Formula; Space group; System; Method; Volume [Å³ per atom]
Sn₄Cu₃Au; C2/m; -; DFT-r2SCAN; 19.7
IrCuZn6; Pmm2; -; optPBE-vdW; 14.3
CoNb₅Si₂; P4̄m2; -; PET-OMat-S (machine-learned potential); 16.0
NiCoTi₂Ge₂; Pmc2₁; -; DFT-PBEsol; 13.4
Ni7GaAs2; I4/mmm; -; DFT-PBEsol; 12.2
Ti3Se4; C2/m; -; MACE-MPA-0 (machine-learned potential); 19.9
CsCl-type AlPd; -; -; r²SCAN+rVV10; 14.1
W3MoCu2Co10; P4/mmm; at 7.5 GPa; DFT-r2SCAN; 11.3